{"compound": "fluorinated (0001)-oriented α-phase Al2O3 with 15.3 bridging F nm⁻², loaded with 2.9 HF nm⁻²", "system": "periodic surface cell, 1.37 nm² in area", "method": "r²SCAN+rVV10", "remark": "a rebuilt layer, which a real surface needn't reach; from a provisional projection", "mean ICOHP of the intact back bonds to O before the modification (surface Al bonded to 1 F of the added atoms) [eV]": -4.61, "mean ICOHP of the intact back bonds to O after the modification (surface Al bonded to 1 F of the added atoms) [eV]": -4.77}